Computed values

Q: What does PET-OMat-S (machine-learned potential) give for trigonal LuCa₂S₃ [#164]?
A: The bulk modulus is 66 GPa.

Q: What does PBEsol give for tetragonal AlTlPAs [#115]?
A: The bulk modulus is 63 GPa.

Q: What does PET-OMat-S (machine-learned potential) give for cubic BiNi₄In₄Sb₃ [#215]?
A: The bulk modulus is 77 GPa.

Q: What does PBEsol give for tetragonal AlScLi₂O₄ [#121]?
A: The bulk modulus is 90 GPa.

Task: estimate the PBEsol result for tetragonal CdRb₂F₄ [#139].
Answer: bulk modulus 41 GPa

Q: What does HSE06 give for Ba5SrZn2 [I4/mmm]?
A: The bulk modulus is 13 GPa.

Task: estimate the MACE-MPA-0 (machine-learned potential) result for cubic Ru₂GeSi [#225].
Answer: bulk modulus 289 GPa

Q: What does PBEsol give for triclinic SnIn₂Te₅ [#1]?
A: The bulk modulus is 17 GPa.

Q: What does PBEsol give for tetragonal Ag₄Nb [#87]?
A: The bulk modulus is 142 GPa.

Task: estimate the PBEsol result for orthorhombic ZnLi₂I₄ [#65].
Answer: bulk modulus 19 GPa

Q: What does PBEsol give for rhombohedral BiCa₂SbO₆ [#148]?
A: The bulk modulus is 125 GPa.

Q: What does PBEsol give for tetragonal Be₄CdSSe₄ [#119]?
A: The bulk modulus is 76 GPa.

Q: What does SevenNet-l3i5 (machine-learned potential) give for trigonal AlSc₃O₆ [#164]?
A: The bulk modulus is 157 GPa.

Q: What does PBEsol give for rhombohedral AlGa₄P₃As₂ [#160]?
A: The bulk modulus is 79 GPa.

Task: estimate the LDA result for orthorhombic Sc₂SSe₂ [#71].
Answer: bulk modulus 63 GPa

Task: estimate the HISS result for PtPdSn4 [P4/mmm].
Answer: bulk modulus 97 GPa

Measurements on Cu3Au (phase not stated) find a bulk modulus of 151.8 GPa (300 K, cubic, from single-crystal elastic constants).
Task: estimate the EAM (force field) result for orthorhombic Cu₃Au [#47].
Answer: bulk modulus 119 GPa

Q: What does EAM (force field) give for tetragonal Cu₂Ag₂TiZr₃ [#107]?
A: The bulk modulus is 107 GPa.

Task: estimate the PET-MAD-S 1.6 (machine-learned potential) result for monoclinic PbGe₂Si₅ [#8].
Answer: bulk modulus 71 GPa

Task: estimate the PBEsol result for monoclinic TiW₂Ta [#6].
Answer: bulk modulus 234 GPa

Q: What does PBEsol give for rhombohedral RuTi₂ZrN₄ [#160]?
A: The bulk modulus is 282 GPa.

Q: What does MACE-MPA-0 (machine-learned potential) give for trigonal LaBaNaBr₆ [#143]?
A: The bulk modulus is 28 GPa.

When InAs (F-43m) is measured, the bulk modulus is 61 GPa.
Q: What does PET-OMAD-S (machine-learned potential) give for WZ InAs?
A: The bulk modulus is 52 GPa.

Task: estimate the PET-MAD-S 1.6 (machine-learned potential) result for tetragonal LaCaBa₂Sb₂ [#115] (remark: doubtful: the cell is unstable against strain in DFT).
Answer: bulk modulus 34 GPa